orthorhombic MoCu₅ (space group Cmmm, #65); EAM (force field) (remark: doubtful: it relaxed to a cell whose proportions differ from the given one's by over 8%); G_VRH 35.07 GPa; VRH Young's modulus 96.72 GPa; Poisson's ratio (Hill) 0.379; isotropic aggregate V_P 4.589 km/s; S-wave velocity of the polycrystalline material 2.025 km/s; Debye temperature (elastic) 286.6 K
monoclinic Na₂CuGaF₆ (space group C2/m, #12); SevenNet-l3i5 (machine-learned potential); G_VRH 12.02 GPa; VRH Young's modulus 32.26 GPa; Poisson's ratio (Hill) 0.342; isotropic aggregate V_P 3.883 km/s; S-wave velocity of the polycrystalline material 1.904 km/s; Debye temperature (elastic) 260.0 K
orthorhombic HfTaGa (space group Ima2, #46); MACE-MPA-0 (machine-learned potential); G_VRH 57.94 GPa; VRH Young's modulus 155.1 GPa; Poisson's ratio (Hill) 0.339; isotropic aggregate V_P 4.248 km/s; S-wave velocity of the polycrystalline material 2.099 km/s; Debye temperature (elastic) 267.4 K
rhombohedral AuRhSe₂ (space group R3̄m, #166); PET-OMat-S (machine-learned potential); G_VRH 15.99 GPa; VRH Young's modulus 45.00 GPa; C11 97.56 GPa; C12 49.20 GPa; C13 69.56 GPa; C33 227.1 GPa